DFT results

We ran r2SCAN+D3(BJ) on Pt₅SSe₆Te₃ in P3m1 (-0.5% biaxial strain in the (0001) plane) and found that its calculated band gap is 0.00 eV.